Simulation summary

scandium digermanide (Cmcm) by DFT (LDA) → mass density 6.11 g cm⁻³, formation energy with respect to competing phases -35 meV/atom, density of states at the Fermi energy 0.36 per eV per atom
GaOF (Pmn2$_{1}$) by DFT (r2SCAN) → mass density 5.51 g cm⁻³, formation energy with respect to competing phases 36 meV/atom, crystal binding energy relative to isolated atoms 4.56 eV/atom